Calculations on electrons in the conduction band of lithium tetrafluoroborate in P3121, no. 152 with HSE06 with spin–orbit coupling yield a S (600 K, doping 1e+18 cm⁻³) of -539 μV K⁻¹, a S (600 K, doping 1e+19 cm⁻³) of -343 μV K⁻¹, a S (600 K, doping 1e+20 cm⁻³) of -160 μV K⁻¹ and a S (600 K, doping 1e+21 cm⁻³) of -42 μV K⁻¹.